Computed values

crystal; system; functional; remark; core-level In 3d5/2 binding-energy shift (relative to the substrate's own line) [eV]
bare a-InGaZnO4; "surface In atom (bonded to 4 O, and to Cl of the adsorbate; 1.1 Å below the adsorbate-free surface's top heavy atom) beside intact adsorbed GaCl3, at a coverage of 0.86/nm²"; PBEsol ΔSCF on r2SCAN+rVV10 geometries; "its lab check passed, but had no case like this; one small patch, and a learned potential made the glass; partly dissociated, with a bond stretched by over 18%"; 0.13